DFT results

KLiF2 (Cmcm) / DFT-r2SCAN / mass per unit volume: 2.57 g/cc / cohesive energy: 4.08 eV per atom
CrFeAg2Se4 (R3m) / DFT-r2SCAN / mass per unit volume: 6.22 g/cc / energy relative to competing phases: 65 meV atom⁻¹ / cohesive energy: 3.39 eV per atom / D(E_F): 0.10 per eV per atom
AlTiHf2B4 (P63/mmc) / DFT-r2SCAN / mass per unit volume: 8.35 g/cc / cohesive energy: 6.61 eV per atom / D(E_F): 0.271 per eV per atom
ordered Ta0.75Nb0.25O5As (P4) / DFT-r2SCAN / mass per unit volume: 5.99 g/cc / energy relative to competing phases: 11 meV atom⁻¹ / cohesive energy: 5.71 eV per atom
Ti3CO (P3112) / DFT-r2SCAN / mass per unit volume: 4.92 g/cc / energy relative to competing phases: 41 meV atom⁻¹ / cohesive energy: 6.50 eV per atom / D(E_F): 0.65 per eV per atom
MgTaOsIr (F-43m) / DFT-r2SCAN / mass per unit volume: 15.98 g/cc / energy relative to competing phases: -20 meV atom⁻¹ / cohesive energy: 6.77 eV per atom
NbNiO4 (C2/m) / DFT-r2SCAN / mass per unit volume: 4.96 g/cc / energy relative to competing phases: 61 meV atom⁻¹ / cohesive energy: 5.82 eV per atom / D(E_F): 0.30 per eV per atom
Cd2TaHf3B6 (P3m1) / DFT-r2SCAN / mass per unit volume: 11.13 g/cc / energy relative to competing phases: 89 meV atom⁻¹ / cohesive energy: 6.26 eV per atom / D(E_F): 0.22 per eV per atom
Cd2HgTe3 (Cmc21) / r2SCAN+rVV10 / mass per unit volume: 6.45 g/cc / energy relative to competing phases: 8 meV atom⁻¹ / cohesive energy: 2.21 eV per atom
MgYLa2O5Cl (P21/c) / r2SCAN+rVV10 / mass per unit volume: 5.42 g/cc / energy relative to competing phases: 83 meV atom⁻¹ / cohesive energy: 6.53 eV per atom
Pd3Au7 (C2/m) / DFT-r2SCAN / mass per unit volume: 16.91 g/cc / energy relative to competing phases: 11 meV atom⁻¹ / cohesive energy: 3.72 eV per atom / D(E_F): 0.32 per eV per atom
Ta16Zn7CuO48 (C2/m) / r2SCANh / mass per unit volume: 8.47 g/cc / energy relative to competing phases: 10 meV atom⁻¹